Q: What does r2SCAN+rVV10 with HSE06 band edges give for MgO(100) on a Dy<sub>2</sub>O<sub>3</sub>(110) substrate (remark: 4f levels left out)?
A: The E<sub>v</sub>(MgO) - E<sub>v</sub>(Dy<sub>2</sub>O<sub>3</sub>) is -0.0318 eV and the E<sub>c</sub>(MgO) - E<sub>c</sub>(Dy<sub>2</sub>O<sub>3</sub>) is 1.17 eV.

Q: What does r2SCAN0 give for Be<sub>2</sub>HfF<sub>8</sub> in P4/nnc?
A: The calculated energy gap is 10.42 eV.

Q: What does r2SCAN+rVV10 with HSE06 band edges give for V<sub>2</sub>O<sub>5</sub>(001) covered by Nb<sub>3</sub>Te(111) (remark: this method failed a lab check: a barrier's change between two metals on one substrate)?
A: The Schottky barrier Φ<sub>n</sub> is 0.263 eV and the Schottky barrier Φ<sub>p</sub> is 2.57 eV.

Q: What does r2SCAN+rVV10 with HSE06 band edges give for rhombohedral LaAlO<sub>3</sub>(0001) covered by Cu<sub>3</sub>Sn(100) (remark: this method failed a lab check: a barrier's change between two metals on one substrate)?
A: The Schottky barrier Φ<sub>n</sub> is 1.27 eV and the Schottky barrier Φ<sub>p</sub> is 3.98 eV.

Q: What does HSE06 with spin–orbit coupling give for the Al<sub>0.8125</sub>Ga<sub>0.1875</sub>As<sub>0.3125</sub>P<sub>0.6875</sub>–ZnMgSe (Zn fraction 0.875) heterointerface, (110) orientation, at the in-plane lattice constant of GaAs<sub>0.6875</sub>P<sub>0.3125</sub> (remark: this method failed a lab check: barrier for electrons)?
A: The E<sub>c</sub>(Zn<sub>0.875</sub>Mg<sub>0.125</sub>Se) - E<sub>c</sub>(Al<sub>0.8125</sub>Ga<sub>0.1875</sub>As<sub>0.3125</sub>P<sub>0.6875</sub>) is -0.00725 eV.

Task: estimate the r2SCAN+rVV10 result for Hf(10-10)/MgCN<sub>2</sub>(01-12).
Answer: shortest distance across the interface 2.21 Å and potential step due to the interface dipole 1.17 eV

Task: estimate the r2SCAN meta-GGA result for Sr<sub>7</sub>In<sub>3</sub>O<sub>2</sub> in Cmmm.
Answer: average volume per atom 28.6 Å^3/atom

Q: What does r2SCAN meta-GGA give for WC-type VN?
A: The K<sub>0</sub> is 358 GPa.
Experiment gives VN (B1, Fm-3m) a bulk modulus of 268 GPa (film on MgO substrate, may not reflect bulk value).

Task: estimate the r2SCAN meta-GGA result for Au<sub>3</sub>Ba on a-HfO<sub>2</sub> (remark: a learned potential made the glass; this method failed a lab check: effective work function on HfO₂).
Answer: effective work function (EWF) 3.52 eV

Q: What does r2SCAN meta-GGA give for IrRe on a-HfO<sub>2</sub> (remark: a learned potential made the glass)?
A: The metal work function after separation from the dielectric is 4.80 eV and the work of adhesion W<sub>ad</sub> for rigid separation is 2.29 J m-2.

Task: estimate the r2SCAN+rVV10 result for HfPdSn(110)/AlAs(110).
Answer: work of interfacial separation 1.76 J m-2, shortest distance across the interface 2.46 Å and potential step due to the interface dipole -0.186 eV

Q: What does r2SCAN+rVV10 give for Cu<sub>2</sub>O(110)/SiC(110) (F-43m)?
A: The work of interfacial separation is 2.68 J m-2, the shortest distance across the interface is 1.70 Å and the potential step due to the interface dipole is -0.778 eV.

Q: What does r2SCAN+rVV10 give for NiSi<sub>2</sub>(111)/BAs(110) (remark: this method failed a lab check: work of separation)?
A: The work of interfacial separation is 1.69 J m-2.

Task: estimate the r2SCAN meta-GGA result for a (110)-oriented Cd<sub>3</sub>GeO<sub>5</sub> surface in P2<sub>1</sub>.
Answer: surface energy γ 0.89 J m-2

Task: estimate the r2SCAN+rVV10 result for Fe2P-type Pd2Si (11-21) grown on rhombohedral LiCoO2 (0001).
Answer: shortest distance across the interface 2.74 Å and potential step due to the interface dipole 2.79 eV

Task: estimate the r2SCAN meta-GGA result for HfRu<sub>2</sub>PdIn<sub>2</sub> in P4/mmm.
Answer: average volume per atom 16.9 Å^3/atom

Q: What does r2SCAN+rVV10 give for RuAl(111)/Cu<sub>2</sub>HgSiS<sub>4</sub>(010) (remark: this method failed a lab check: work of separation)?
A: The work of interfacial separation is 2.23 J m-2.

Q: What does r2SCAN+rVV10 with HSE06 band edges give for LiF(100) on a CaCN<sub>2</sub>(11-20) substrate, fit 2?
A: The E<sub>v</sub>(LiF) - E<sub>v</sub>(CaCN<sub>2</sub>) is -4.63 eV and the E<sub>c</sub>(LiF) - E<sub>c</sub>(CaCN<sub>2</sub>) is 2.36 eV.

Q: What does r2SCAN meta-GGA give for the (210) surface of CoNi in Pbcm?
A: The surface energy γ is 2.37 J m-2.

Task: estimate the r2SCAN+rVV10 with HSE06 band edges result for Ni(001) on In2O3(110) (bixbyite structure).
Answer: Schottky barrier Φ<sub>n</sub> -0.120 eV

Task: estimate the r2SCAN+rVV10 result for P-6m2 WC(10-10) on Pm-3m BaSnO3(100) (remark: this method failed a lab check: work of separation).
Answer: work of interfacial separation 1.97 J m-2

Q: What does r2SCAN+rVV10 give for LaOBr in P4/nmm?
A: The ρ<sub>calc</sub> is 6.13 g/cm3, the energy above the lowest-energy combination of other phases is -183 meV per atom and the E<sub>coh</sub> is 6.19 eV/atom.
Experiment gives it a density of 6.11 g/cm³ (PbFCl type, X-ray density from lattice constants, X-ray diffraction).

Task: estimate the r2SCAN+rVV10 with HSE06 band edges result for F-43m CdSe(110) on Pnnm RuSb2(010).
Answer: E<sub>v</sub>(CdSe) - E<sub>v</sub>(RuSb<sub>2</sub>) -0.662 eV and E<sub>c</sub>(CdSe) - E<sub>c</sub>(RuSb<sub>2</sub>) 0.207 eV

Task: estimate the r2SCAN+rVV10 result for P4/mmm TiAl(110) on Pm-3m BaSnO3(110), fit 2.
Answer: shortest distance across the interface 1.81 Å and potential step due to the interface dipole 0.0652 eV

Q: What does r2SCAN+rVV10 with HSE06 band edges give for LiBr(100) on a NaInS<sub>2</sub>(10-14) substrate?
A: The E<sub>v</sub>(LiBr) - E<sub>v</sub>(NaInS<sub>2</sub>) is -0.700 eV and the E<sub>c</sub>(LiBr) - E<sub>c</sub>(NaInS<sub>2</sub>) is 2.63 eV.

Task: estimate the r2SCAN meta-GGA result for V<sub>2</sub>MnFe in Fm-3m.
Answer: magnetic moment per atom 0.25 μ_B/atom

Task: estimate the r2SCAN meta-GGA result for La<sub>2</sub>Th<sub>2</sub>O<sub>7</sub> in R-3m.
Answer: shear modulus G 67 GPa and Young's modulus E 175 GPa

Task: estimate the r2SCAN meta-GGA result for a film of Nb on InGaAs<sub>2</sub>(110).
Answer: interface energy per unit area 0.248 J m-2

Task: estimate the r2SCAN+rVV10 result for BeO(10-10)/Rb<sub>2</sub>PtC<sub>2</sub>(11-20), fit 2.
Answer: work of interfacial separation 0.573 J m-2, shortest distance across the interface 2.53 Å and potential step due to the interface dipole 1.15 eV

Task: estimate the r2SCAN+rVV10 result for Ca(100)/Pb(100).
Answer: work of interfacial separation 1.43 J m-2, shortest distance across the interface 3.27 Å and contact potential difference V<sub>CPD</sub> -1.08 eV

Task: estimate the r2SCAN+rVV10 result for R-3m PtCoO2(0001) on Fm-3m CaO(100).
Answer: shortest distance across the interface 2.22 Å and potential step due to the interface dipole 3.58 eV

Task: estimate the r2SCAN+rVV10 with HSE06 band edges result for SrF<sub>2</sub>(111) on a CaIn<sub>2</sub>P<sub>2</sub>(0001) substrate, fit 3.
Answer: E<sub>v</sub>(SrF<sub>2</sub>) - E<sub>v</sub>(CaIn<sub>2</sub>P<sub>2</sub>) -6.23 eV and E<sub>c</sub>(SrF<sub>2</sub>) - E<sub>c</sub>(CaIn<sub>2</sub>P<sub>2</sub>) 1.70 eV